DFT results

* Nb2ZrZnO8 (C2/c, #15): r²SCAN+rVV10 bulk modulus B0 153 GPa
* HgSrGe (P6_3mc, #186): DFT (r2SCAN) bulk modulus B0 44 GPa